Methoxo(methyl)bis(methylcyclopentadienyl)hafnium adsorbed on α-cristobalite SiO$_{2}$(101) at a coverage of 4.9 Cl nm⁻² (simulation cell cross-section 1.63 nm²) was studied in ωB97M-V//r²SCAN+rVV10 (remark: not checked against measurements), where its molecular adsorption energy, E(surface + molecule) − E(surface) − E(molecule) equals -0.75 eV. Within transition-state theory on r²SCAN+rVV10, the reaction C6H6N* + H* → aniline at a full inhibitor layer of aniline (bound by aniline + NH2* → C6H6N* + NH3; 3.8 per nm²) on aminated m-HfO$_{2}$(001) (3.8 μ-NH$_{2}$ and 3.8 μ-OH per nm²) (simulation cell cross-section 1.06 nm²) (remark: this method missed its lab check on layers' densities and losses; the slab has a lower form) is found to have an activation energy of the forward reaction from the local Arrhenius slope at 250 °C of 0.76 eV, a log10(A/s⁻¹) for the forward reaction at 250 °C of 13.4, a log10 of the forward reaction rate constant in s⁻¹, T = 250 °C of 6.1, a common logarithm of the rate coefficient for the reverse process (per second) at 250 °C of 6.3, an Arrhenius activation energy for desorption of the gaseous product at 250 °C of 1.59 eV and a lg(A/s⁻¹), desorption of the gaseous product, T = 250 °C of 18.0. Within r²SCAN+rVV10, the reaction HfCl4 → HfCl3* + Cl* at a full inhibitor layer of (dimethylamino)trimethylsilane (bound by SiMe3(NMe2) → SiC5H14N* + ½ H2; 2.2 per nm²) on clean ruthenium (10-10) surface (simulation cell cross-section 0.92 nm²) (remark: r2SCAN+rVV10's magnetism here may be an artefact) is found to have a Bader net atomic charge of the reacting Hf at the saddle point of 2.04 e and a Bader net atomic charge of the reacting Cl at the saddle point of -0.52 e. The reaction [C2H3O2]* + Hf(MeCp)2Me2 → Me* + [C2H3O2]Hf(MeCp)2Me* (Hf(MeCp)2Me2 = dimethylbis(methylcyclopentadienyl)hafnium) at a full inhibitor layer of acetic acid (bound by AcOH → C2H3O2* + ½ H2; 7.4 per nm²), less one molecule per cell, on clean tungsten (110) surface (simulation cell cross-section 1.48 nm²) was studied in rev-vdW-DF2//r²SCAN+rVV10 (remark: not checked against measurements; from a constrained structure, not a true saddle), where its E$_{TS}$ − E(separated reactants) equals 4.21 eV. Within RPBE//r²SCAN+rVV10, H2 adsorbed on TiN(111), with a full layer of O in the places of the next N, and H on one O in three, carrying the product of O-H* + MoO2Br2 → O-MoO2Br* + HBr (0.93 nm² cell) (remark: not checked against measurements; the reference surface relaxed to a lower form) is found to have a molecular adsorption energy, E(surface + molecule) − E(surface) − E(molecule) of 0.03 eV. Within transition-state theory on optB88-vdW//r²SCAN+rVV10, the reaction [C4H9S]* + HfCp2Me2 → Me* + [C4H9S]Hf(C5H5)2Me (HfCp2Me2 = bis(cyclopentadienyl)dimethylhafnium) at a full inhibitor layer of butanethiol (bound by BuSH → C4H9S* + ½ H2; 6.1 per nm²), less one molecule per cell, on bare Cu(111) (1.48 nm² cell, gas at 10 Pa) (remark: not checked against measurements; a structure isn't fully relaxed; from a constrained structure, not a true saddle; the final products' energy is unknown; with estimated vibrations) is found to have a log10 of the net turnover frequency in s⁻¹ at 150 °C, neglecting competing reactions of -40.2, a log10 of the net turnover frequency in s⁻¹ at 250 °C, neglecting competing reactions of -32.9 and a log10 of the net turnover frequency in s⁻¹ at 350 °C, neglecting competing reactions of -27.9.